{"formula": "BeLa3CrS7", "sg": "P63", "case": "neutral O interstitial defect, 24 atoms per supercell, pure elements as reference", "xc": "DFT-r2SCAN", "remark": "not the ground state", "defect formation energy [eV]": -0.99}